Simulation summary

## Ag2RuCO2F6 (space group P-1), share: 43
PBE0 with 43% exact exchange results
PBE0 band gap with 43% exact exchange: 5.53 eV